{"compound": "Si2HCl5", "space_group": "P21/c", "system": "at 1.5 GPa", "method": "rVV10", "calculated energy gap [eV]": 4.53}
{"compound": "C26H18N4Ni", "space_group": "Cmc21", "system": "at 4.5 GPa", "method": "r2SCAN+rVV10", "longest C bond length in the first coordination shell [Å]": 1.426, "(V − V0)/V0 [%]": -14.95}
{"compound": "orthorhombic MnFe2Sn3", "space_group": "#65", "method": "r2SCAN meta-GGA", "calculated energy gap [eV]": 0.00}
{"compound": "tetragonal Sr2Pd3ZnGa4", "space_group": "#115", "method": "AM05", "calculated energy gap [eV]": 0.00}
{"compound": "YGaSn", "space_group": "P6/mmm", "method": "SevenNet-0 (machine-learned potential)", "remark": "doubtful: it relaxed to a cell whose proportions differ from the given one's by over 8%; without LO-TO splitting", "top zone-centre optical mode [cm⁻¹]": 180}
{"compound": "Ba2CaB6O12", "space_group": "R-3", "method": "HSE06 hybrid DFT", "strong-absorption onset (α = 10 μm⁻¹) [eV]": 8.413, "R(589 nm) [%]": 5.456, "optical constant n at 589 nm": 1.609, "extinction coefficient k at 589 nm": 0.000, "optical constant n at 193 nm": 1.772, "extinction coefficient k at 193 nm": 0.000}
{"compound": "trigonal KAg3HgC6N6", "space_group": "#149", "method": "HSE06 hybrid DFT", "calculated direct band gap [eV]": 3.849}
{"compound": "monoclinic Ta2WMo6", "space_group": "#12", "method": "EAM (force field)", "minimum optical phonon frequency ω_min at the Γ point (imaginary modes negative) [cm⁻¹]": 121.3}
{"compound": "orthorhombic InAl3N2P2", "space_group": "#35", "method": "r2SCAN meta-GGA", "density of states within about 0.2 eV of the Fermi energy [states/eV per atom]": 0.067}
{"compound": "Ce3Ni2B2N3", "space_group": "I4/mmm", "system": "-0.5% biaxial strain in the (001) plane", "method": "HISS", "calculated energy gap [eV]": 0.00}
{"compound": "hexagonal WO3", "space_group": "#191", "system": "+3.38% shear, axes [1-100] and [0001]", "method": "SOGGA", "ΔE vs. the undeformed cell [meV/atom]": 3.206, "τ [GPa]": 2.018}
{"compound": "trigonal ordered PtS1.6Se0.4", "space_group": "#164", "system": "uniaxial strain ε = +3% along [1-100]", "method": "HSE06+D3", "calculated energy gap [eV]": 0.81}
{"compound": "RuPd2Pt6", "space_group": "Immm", "method": "AM05", "remark": "doubtful", "density of states within about 0.2 eV of the Fermi energy [states/eV per atom]": 1.897, "maximum local spin moment [μ_B]": 0.561}
{"compound": "rhombohedral Sc2FeCo3", "space_group": "#166", "system": "(0001) biaxial strain, ε = +0.8%", "method": "DFT (PBEsol)", "volume [Å³ per atom]": 13.2}
{"compound": "monoclinic MnTaSe3", "space_group": "#11", "system": "under 2 GPa", "method": "DFT-LDA", "density of states within about 0.2 eV of the Fermi energy [states/eV per atom]": 0.533, "maximum local spin moment [μ_B]": 3.060}
{"compound": "tetragonal Y2FeAu", "space_group": "#123", "system": "(001) biaxial strain, ε = +1.5%", "method": "r2SCAN meta-GGA", "density of states within about 0.2 eV of the Fermi energy [states/eV per atom]": 0.942, "avg. Fermi velocity vF [10⁵ m/s]": 3.632, "spin polarization ratio near the Fermi energy [%]": -29.98, "maximum local spin moment [μ_B]": 2.727}